ordered TaAs0.75P0.25 [C2] was studied in PET-OMat-S (machine-learned potential), where its formation energy equals -0.61 eV/atom.